Simulation summary

r²SCAN+U gives Mn<sub>9</sub>Fe<sub>4</sub>O<sub>24</sub> (Cm) a valence band effective density of states N<sub>v</sub> at 300 K of 8.1e+19 cm^-3, a separation of the two highest valence bands in the VBM spin channel of 0.07 eV and an energy distance to the opposite-spin VBM of 0.52 eV.